Task: estimate the r²SCAN+U result for rhombohedral MnCr2TiO6 (manganese chromium titanium oxide) [R3, No. 146].
Answer: 300 K effective density of valence-band states NV 3.2e+20 cm^-3, energy separation to the next valence band of the same spin 0.16 eV and ΔE to VB top of opposite spin 0.50 eV

Task: estimate the r²SCAN+U result for CoTcF6 [R-3].
Answer: 300 K effective density of valence-band states NV 1e+21 cm^-3, energy separation to the next valence band of the same spin 0.00 eV and ΔE to VB top of opposite spin 1.41 eV

Q: What does r²SCAN+U give for MnCrAsO6 [P42nm]?
A: The 300 K effective density of valence-band states NV is 3.7e+20 cm^-3, the energy separation to the next valence band of the same spin is 0.00 eV and the ΔE to VB top of opposite spin is 0.62 eV.

Q: What does r²SCAN+U give for trigonal CaAgCrCl6 (calcium silver chromium chloride) [P-31c, No. 163]?
A: The 300 K effective density of valence-band states NV is 4.7e+20 cm^-3, the energy separation to the next valence band of the same spin is 0.00 eV and the ΔE to VB top of opposite spin is 0.01 eV.